crystal; system; functional; remark; surface stress component parallel to the 6.69 Å lattice vector (positive = tensile) [N/m]; surface stress component perpendicular to the 6.69 Å axis (positive in tension) [N/m]; magnitude of the shear component of the surface stress along the 6.69 Å axis [N/m]
free-standing (-111) slab of monoclinic (P21/c) HfO2 with 5 cation layers; 4 O replaced by NH on each surface per 44 Å² cell; r2SCAN+rVV10; not checked against measurements; 2.27; 2.44; 0.28